trigonal GaAl2P2As (space group P3m1, No. 156) by GW (G0W0@LDA) => calculated smallest direct gap 2.115 eV